## VMoHfC<sub>2</sub> (space group R3m, no. 160)
DFT (LDA) results
electronic DOS in a window of about ±0.2 eV centered on the Fermi energy: 0.317 states/eV per atom

## NiPtCoFe (space group Pmmm, no. 47), under biaxial strain of +1.6% in the (010) plane
DFT (LDA) results
electronic DOS in a window of about ±0.2 eV centered on the Fermi energy: 0.800 states/eV per atom
Fermi velocity averaged over the Fermi surface: 3.424 10⁵ m/s
degree of spin polarisation around E<sub>F</sub>: -37.29 %
max. atomic spin moment m<sub>s</sub>: 2.749 μB

## GaB<sub>5</sub>N<sub>6</sub> (space group P-62m, no. 189), under biaxial strain of -1.6% in the (11-20) plane
DFT (LDA) results
conduction-band effective mass: 0.93 m₀

## InMo<sub>2</sub>Zr<sub>2</sub>Te<sub>8</sub> (space group Imm2, no. 44)
DFT-PBEsol results
total magnetic moment per atom: 0.00 μB per atom

## OsAl2 (space group Immm)
DFT-PBEsol results
electronic DOS in a window of about ±0.4 eV centered on the Fermi energy: 0.672 states/eV per atom
max. atomic spin moment m<sub>s</sub>: 0.000 μB

## AlGa<sub>2</sub>ScO<sub>6</sub> (space group R3, no. 146), under biaxial strain of -0.75% in the (0001) plane
DFT (LDA) results
atomic volume: 9.5 Å^3/atom

## wurtzite magnesium telluride, under uniaxial strain of +1% in the [1-100] direction
DFT-PBEsol results
lowest optical phonon frequency at Γ (imaginary shown as negative): 36.30 cm⁻¹
mean electronic dielectric constant ε<sub>∞</sub>: 5.575
polarization-averaged long-wavelength refractive index: 2.361

## Ge<sub>2</sub>ZrNbO<sub>6</sub> (space group P4/mmm, no. 123)
SevenNet-l3i5 (machine-learned potential) results
atomic volume: 13.9 Å^3/atom